Simulation summary

r²SCAN+rVV10 run on Cu (111), bare, inhibitor layer of hexamethyldisilazane (bound by SiMe3(NHSiMe3) → Si2C6H18N* + ½ H2), simulation cell cross-section 1.48 nm² (remark: this method missed its lab check on layers' densities and losses; this layer may not form) finished: ΔE per molecule added, θ = 0 → 0.7 nm⁻² = -0.26 eV, ΔE per molecule added, θ = 0.7 → 1.3 nm⁻² = -0.34 eV, ΔE per molecule added, θ = 1.3 → 2 nm⁻² = -0.12 eV
ωB97M-V//r²SCAN+rVV10 run on amorphous SiO2 with 4.1 OH per nm², inhibitor layer of 1,2-ethanedithiol (bound by ethanedithiol → C2H5S2* + H*, opening a bond of the surface), 1.45 nm² cell (remark: r2SCAN+rVV10 missed its lab check on layers' densities and losses; one patch of a glass that a learned potential made; sensitive to the site; the slab has a lower form; this layer may not form) finished: ΔE per molecule added, θ = 0 → 0.7 nm⁻² = -1.28 eV, ΔE per molecule added, θ = 0.7 → 1.4 nm⁻² = 0.01 eV, ΔE per molecule added, θ = 1.4 → 2.1 nm⁻² = -0.20 eV, ΔE per molecule added, θ = 2.1 → 2.8 nm⁻² = -0.21 eV, ΔE per molecule added, θ = 2.8 → 3.4 nm⁻² = -0.33 eV, ΔE per molecule added, θ = 3.4 → 4.1 nm⁻² = 0.19 eV
rev-vdW-DF2//r²SCAN+rVV10 run on Ru (0001), bare, inhibitor layer of 1-hexene (bound by BuCHCH2 → C6H11* + ½ H2), simulation cell cross-section 1.57 nm² (remark: r2SCAN+rVV10 missed its lab check on layers' densities and losses) finished: ΔE per molecule added, θ = 0 → 0.6 nm⁻² = -1.56 eV, ΔE per molecule added, θ = 0.6 → 1.3 nm⁻² = -1.52 eV, ΔE per molecule added, θ = 1.3 → 1.9 nm⁻² = -1.54 eV, ΔE per molecule added, θ = 1.9 → 2.5 nm⁻² = -1.27 eV, ΔE per molecule added, θ = 2.5 → 3.2 nm⁻² = -0.69 eV, ΔE per molecule added, θ = 3.2 → 3.8 nm⁻² = -1.34 eV
optB88-vdW on rev-vdW-DF2 geometries run on (001) face of bare monoclinic HfO2, ordered monolayer of the alcohol C12H26O (R-OH → RO* + H*, R = dodecyl, H* on a surface anion) (remark: not checked against measurements; a small difference, which magnifies errors; at one density or more, includes a rearrangement of the surface) finished: reaction energy per additional molecule as coverage goes from 2.53 to 3.79 nm⁻² (negative if favourable) = -3.4 eV
rev-vdW-DF2//r²SCAN+rVV10 run on W (110), bare, inhibitor layer of hexamethyldisilazane (bound by SiMe3(NHSiMe3) → Si2C6H18N* + ½ H2), simulation cell cross-section 1.48 nm² (remark: r2SCAN+rVV10 missed its lab check on layers' densities and losses; a molecule has in effect broken) finished: ΔE per molecule added, θ = 1.3 → 2 nm⁻² = -1.15 eV
RPBE//r²SCAN+rVV10 run on Mo (110), bare, inhibitor layer of trimethoxy(phenyl)silane (bound by SiPh(OMe)3 → SiC9H13O3* + ½ H2), simulation cell cross-section 1.54 nm² (remark: r2SCAN+rVV10 missed its lab check on layers' densities and losses) finished: ΔE per molecule added, θ = 0 → 0.7 nm⁻² = -1.01 eV, ΔE per molecule added, θ = 0.7 → 1.3 nm⁻² = -0.15 eV, ΔE per molecule added, θ = 1.3 → 2 nm⁻² = 1.48 eV
rev-vdW-DF2//r²SCAN+rVV10 run on a-Al2O3 (7.2 OH/nm²), inhibitor layer of butanal (bound by butanal → C4H8O*), simulation cell cross-section 1.11 nm² (remark: r2SCAN+rVV10 missed its lab check on layers' densities and losses; one patch of a glass that a learned potential made; the slab has a lower form; this layer may not form) finished: ΔE per molecule added, θ = 0 → 0.9 nm⁻² = -0.64 eV, ΔE per molecule added, θ = 0.9 → 1.8 nm⁻² = -0.74 eV, ΔE per molecule added, θ = 1.8 → 2.7 nm⁻² = -0.35 eV, ΔE per molecule added, θ = 2.7 → 3.6 nm⁻² = -0.71 eV, ΔE per molecule added, θ = 3.6 → 4.5 nm⁻² = -1.05 eV, ΔE per molecule added, θ = 4.5 → 5.4 nm⁻² = 0.91 eV
rev-vdW-DF2//r²SCAN+rVV10 run on TiN(100) (clean surface), inhibitor layer of methanesulfonic acid (bound by MeSO3H → CH3SO3* + ½ H2), simulation cell cross-section 1.78 nm² (remark: r2SCAN+rVV10 missed its lab check on layers' densities and losses) finished: ΔE per molecule added, θ = 3.9 → 4.5 nm⁻² = -2.45 eV, ΔE per molecule added, θ = 4.5 → 5 nm⁻² = -2.34 eV, ΔE per molecule added, θ = 5 → 5.6 nm⁻² = -2.42 eV